{"compound": "Al6Ag3Ni", "space_group": "#164", "method": "PBEsol", "average DOS within approximately ±0.4 eV of the Fermi level [states/eV per atom]": 0.267, "ΔE_mix vs. P-3m1 Ag2Al3 and P-3m1 Ni2Al3 [meV atom⁻¹]": 14.39}
{"compound": "PtPdTe2Se2", "space_group": "#156", "method": "PBE", "average DOS within approximately ±0.4 eV of the Fermi level [states/eV per atom]": 0.383}
{"compound": "R8 Ge", "space_group": "R-3", "system": "P substituting for Ge (site 2 of 2), 1 in 32", "method": "r2SCAN", "average DOS within approximately ±0.4 eV of the Fermi level [states/eV per atom]": 0.166}
{"compound": "Al3Ir", "space_group": "P63/mmc", "system": "Mo substituting for Al, 1 in 36", "method": "PBE", "average DOS within approximately ±0.4 eV of the Fermi level [states/eV per atom]": 0.337}
{"compound": "PbSiGe2", "space_group": "P3m1", "system": "neutral Si-on-Ge antisite (next to 1 Pb and 3 Si), 32-atom cell", "method": "LDA", "average DOS within approximately ±0.4 eV of the Fermi level [states/eV per atom]": 0.148}
{"compound": "ordered Sn2.5Ge0.5C2", "space_group": "#8", "method": "r2SCAN", "average DOS within approximately ±0.4 eV of the Fermi level [states/eV per atom]": 0.159}
{"compound": "GeSi2C2Sn", "space_group": "#156", "method": "LDA", "average DOS within approximately ±0.4 eV of the Fermi level [states/eV per atom]": 0.132}
{"compound": "δ-iron(II) selenide", "method": "LDA", "average DOS within approximately ±0.4 eV of the Fermi level [states/eV per atom]": 1.202, "spin polarisation near the Fermi level [%]": -40.97, "largest single-site spin moment (m_max) [μB]": 2.004}
{"compound": "Nb5Hf3N8", "space_group": "#25", "method": "PBEsol", "average DOS within approximately ±0.4 eV of the Fermi level [states/eV per atom]": 0.308}
{"compound": "Ge2PbC3", "space_group": "P3m1", "system": "Sn substituting for Ge (site 2 of 2), 1 in 8", "method": "vdW-DF-cx", "average DOS within approximately ±0.4 eV of the Fermi level [states/eV per atom]": 0.144}
{"compound": "MoTe2 (molybdenum ditelluride)", "system": "nanosheet", "method": "RPBE", "average DOS within approximately ±0.4 eV of the Fermi level [states/eV per atom]": 0.293}
{"compound": "LiAl", "space_group": "I41/amd", "system": "neutral Al-on-Li antisite, under -0.75% of biaxial strain in the (001) plane, 32-atom cell", "method": "r2SCAN", "average DOS within approximately ±0.4 eV of the Fermi level [states/eV per atom]": 0.187}
{"compound": "Zr2CO", "space_group": "#123", "system": "neutral V(Zr) (next to 4 C and 2 O), 32-atom cell", "method": "r2SCAN", "average DOS within approximately ±0.4 eV of the Fermi level [states/eV per atom]": 0.311}
{"compound": "TiZrVN3", "space_group": "#156", "system": "C(N) (next to 3 Ti and 3 V), 1 in 12", "method": "PBEsol", "average DOS within approximately ±0.4 eV of the Fermi level [states/eV per atom]": 0.451}
{"compound": "NbHfC2", "space_group": "#123", "system": "Zr(Hf), 1 in 8", "method": "r2SCAN+SOC", "average DOS within approximately ±0.4 eV of the Fermi level [states/eV per atom]": 0.257}
{"compound": "ordered W0.5Mo0.5Si2", "space_group": "#67", "method": "PBE", "average DOS within approximately ±0.4 eV of the Fermi level [states/eV per atom]": 0.129}